Calculated properties

Formula  System  Method  Remark  Result
bare Ru(0001)  reaction TiBr4 → TiBr3* + Br* at a full inhibitor layer of aniline (bound by aniline → C6H6N* + ½ H2; 1.9 per nm²), less one molecule per cell,, 1.57 nm² cell, gas at 10 Pa  transition-state theory on r²SCAN+rVV10  not checked against measurements; from a constrained structure, not a true saddle; other bonds change too; with estimated vibrations  log10 kr (reverse reaction, kr in s⁻¹) at 400 °C 9.3
amorphous HfO2 with 6.7 OH per 100 Å² of surface  reaction O-H* + GaCl3 → O-GaCl2* + HCl at a full inhibitor layer of (dimethylamino)trimethylsilane (bound by SiMe3(NMe2) + H* → SiC3H9* + C2H7N; 2.5 per nm²), less one molecule per cell,, lateral cell area: 1.19 nm²  r²SCAN+rVV10  not checked against measurements; from a constrained structure, not a true saddle; one patch of a glass that a learned potential made; the true top may be higher  transition-state energy relative to the separated reactants -1.44 eV; TS energy on the inhibited surface relative to that on the uninhibited surface, each at its best site -0.22 eV
amorphous RuO2 film on Ru(0001) bearing 3.8 OH/nm² (model of the native oxide on Ru)  reaction HfCpCl3 → Hf(C5H5)Cl2* + Cl* (HfCpCl3 = trichloro(cyclopentadienyl)hafnium), lateral cell area: 1.57 nm²  optB88-vdW//r²SCAN+rVV10  r2SCAN+rVV10 missed its lab check on barriers; a structure isn't fully relaxed; an unconfirmed saddle; includes a change of the surface's moments; its electronic state is in doubt; one patch of a glass that a learned potential made  barrier height measured from the adsorbed state 0.39 eV
α-cristobalite SiO2(101) with 4.9 Si-H per nm²  reaction Si-H* + Hf(NEtMe)4 → Si-Hf(NEtMe)3* + HNEtMe (Hf(NEtMe)4 = tetrakis(ethylmethylamido)hafnium), 1.63 nm² cell, gas at 10 Pa  transition-state theory on ωB97M-V//r²SCAN+rVV10  r2SCAN+rVV10 missed its lab check on sticking probabilities; with estimated vibrations  log₁₀ of the net reaction rate per surface site (s⁻¹) at 150 °C, side reactions ignored -14.5; log₁₀ of the net reaction rate per surface site (s⁻¹) at 250 °C, side reactions ignored -12.9; log₁₀ of the net reaction rate per surface site (s⁻¹) at 350 °C, side reactions ignored -11.8; log₁₀ of the net reaction rate per surface site (s⁻¹) at 450 °C, side reactions ignored -11.0
bare Mo(110) slab  (cyclopentadienyl)indium adsorbed on a full inhibitor layer of (dimethylamino)trimethylsilane (bound by SiMe3(NMe2) → SiC5H14N* + ½ H2; 2.0 per nm²), lateral cell area: 1.54 nm²  r²SCAN+rVV10  it binds more strongly between the inhibitors  shortest distance from the molecule's C to an inhibitor's H 2.73 angstrom; height of the precursor In atom above the topmost heavy atom of the undisturbed layer 2.9 angstrom; Bader net charge of the adsorbate 0.01 e
bare (100) face of TiN  bis(acetylacetonato)dicarbonylruthenium adsorbed on a full inhibitor layer of butanethiol (bound by BuSH → C4H9S* + ½ H2; 5.6 per nm²), less one molecule per cell,, 1.78 nm² supercell, gas pressure 10 Pa  transition-state theory on optB88-vdW//r²SCAN+rVV10  not checked against measurements; its electronic state is in doubt; the reference layer relaxed to a lower form; with estimated vibrations  log10(θ) at adsorption-desorption equilibrium for the intact molecule, 250 °C, reactions ignored -8.0
bare Cu(111) slab  reaction [C8H20NSi]* + Ru(EtCp)2 → EtCp* + [C8H20NSi]Ru(EtCp)* (Ru(EtCp)2 = bis(ethylcyclopentadienyl)ruthenium) at a full inhibitor layer of butyl(dimethylamino)dimethylsilane (bound by SiMe2(nBu)(NMe2) → SiC8H20N* + ½ H2; 1.3 per nm²), less one molecule per cell,, 1.48 nm² supercell, gas pressure 10 Pa  transition-state theory on r²SCAN+rVV10  not checked against measurements; from a constrained structure, not a true saddle; with estimated vibrations  log10 A (s⁻¹), reaction from the adsorbed state, 250 °C 13.9; log10 of the forward rate constant from the adsorbed state (s⁻¹) at 250 °C -31.6
bare W(110) slab  reaction [C4H9S]* + MoOCl4 → Cl* + [C4H9S]MoOCl3* at a full inhibitor layer of butanethiol (bound by BuSH → C4H9S* + ½ H2; 6.1 per nm²), 1.48 nm² supercell, gas pressure 10 Pa  transition-state theory on optB88-vdW//r²SCAN+rVV10  not checked against measurements; each molecule is taken to wait as the bound ion; from a constrained structure, not a true saddle; the adsorbed precursor is ionized, so this holds only at about one per cell; the product can fall back, so it assumes a further step that takes 1 s; the top may be a constrained point on the way into the layer; with estimated vibrations  log₁₀ of the net reaction rate per surface site (s⁻¹) at 250 °C, side reactions ignored -18.2; log₁₀ of the net reaction rate per surface site (s⁻¹) at 400 °C, side reactions ignored -14.3; log₁₀ of the net reaction rate per surface site (s⁻¹) at 550 °C, side reactions ignored -14.1
amorphous MoO3 with 4.1 × 10¹⁴ OH/cm² (model of Mo native oxide)  reaction Ru(tmm)(CO)3 → Ru(tmm)(CO)2* + CO (Ru(tmm)(CO)3 = tricarbonyl(trimethylenemethane)ruthenium) at a full inhibitor layer of aniline (bound by aniline + OH* → C6H6N* + H2O; 2.7 per nm²), less one molecule per cell,, lateral cell area: 1.46 nm²  HSE06-D3(BJ)//r²SCAN+rVV10  not checked against measurements; a structure isn't fully relaxed; one patch of a glass that a learned potential made  ΔE_rxn (separated reactants → adsorbed products) 0.31 eV; reaction energy from the separated reactants to the separated products 0.57 eV
Cu2O(100) (5.6 bridging OH/nm², a model of copper's native oxide) after O-H* + WF6 → O-WF5* + HF, with its product in place  H2 adsorbed, 1.43 nm² supercell, gas pressure 10 Pa  transition-state theory on HSE06-D3(BJ)//r²SCAN+rVV10  not checked against measurements  log10(θ) at adsorption-desorption equilibrium for the intact molecule, 250 °C, reactions ignored -7.5
amorphous Al2O3 with 7.2 OH per 100 Å² of surface  reaction GaCl3 → GaCl2* + Cl* at a full inhibitor layer of aniline (bound by aniline + OH* → C6H6N* + H2O; 4.5 per nm²), 1.11 nm² supercell, gas pressure 10 Pa  transition-state theory on HSE06-D3(BJ)//r²SCAN+rVV10  not checked against measurements; one patch of a glass that a learned potential made; the slab has a lower form; with estimated vibrations  log10 of the forward rate constant from the adsorbed state (s⁻¹) at 250 °C 3.1
Si0.5Ge0.5(100) with Si–Ge dimers each carrying OH on the Si and H on the Ge, the OH alternating sides along the row  reaction O-H* + Ru(tmm)(CO)3 → O-Ru(CO)3(tmm·H)* (Ru(tmm)(CO)3 = tricarbonyl(trimethylenemethane)ruthenium), 1.22 nm² supercell, gas pressure 10 Pa  transition-state theory on optB88-vdW//r²SCAN+rVV10  r2SCAN+rVV10 missed its lab check on sticking probabilities; a lower path may exist; one random arrangement of the alloy; the product can fall back, so it assumes a further step that takes 1 s; the saddle covers only part of the step; the saddle may be that of another motion  log₁₀ of the net reaction rate per surface site (s⁻¹) at 150 °C, side reactions ignored -5.7; log₁₀ of the net reaction rate per surface site (s⁻¹) at 250 °C, side reactions ignored -7.3; log₁₀ of the net reaction rate per surface site (s⁻¹) at 350 °C, side reactions ignored -8.5; log₁₀ of the net reaction rate per surface site (s⁻¹) at 450 °C, side reactions ignored -9.3